Task: estimate the HSE06 hybrid DFT result for C on Si's site next to F on O's site in alpha-quartz SiO2 (P3221) (net spin 1 μB at charge 0 and 0 μB at charge -1, in a metastable form at charge -1) (remark: it has rearranged away from the named sites).
Answer: (0/−1) thermodynamic transition level above the valence band edge 6.50 eV and (0/−1) thermodynamic transition level below the conduction band edge 1.32 eV